Simulation summary

## Lu2YPt2 (P3m1)
r2SCAN results
theoretical E_gap: 0.0 eV

## NbTeSe (No. 51)
r2SCAN+D4 results
theoretical E_gap: 0.0 eV